Calculated properties

We ran rev-vdW-DF2 on the reaction CH2CC* → CHCC* + H* on Ru(10-11) and found that its C-H distance in the transition state (breaking bond) is 1.56 Å, its magnitude of the transition state's imaginary frequency (rigid slab) is 882 cm-1, its net Bader charge on the adsorbate in the transition state is -0.88 e and its zero-point correction to the forward barrier is -0.17 eV.